Simulation summary

As2BaFeRh (space group I-4m2, #119), (100)-oriented surface, 6.0 Å film | HSE06 | computed electronic band gap 0.00 eV
PoSr (space group Fm-3m, #225), (001)-oriented surface, 10.1 Å film | HISS+SOC | computed electronic band gap 1.94 eV
laurionite-type BaClHO | HSE12 | computed electronic band gap 7.11 eV
NiS2, (100)-oriented slab, about 9 Å thick, with Te for the outermost S | HSE06 | computed electronic band gap 0.00 eV